Computed values

SiO<sub>2</sub> on the polar planes of SiC (4H polytype, model 4), C atom (bonded to 1 O at 1.47 Å and 3 Si at 1.87 to 1.92 Å; 0.8 Å into the 4H-SiC from the interface at the C face (000-1) of 4H-SiC) in a stack / r²SCAN ΔSCF on HSE06 geometries (remark: atoms' shifts narrowly missed their lab check; one small model of the interface) / C 1s core-level shift with respect to the mean binding energy in the 4H-SiC interior: 1.77 eV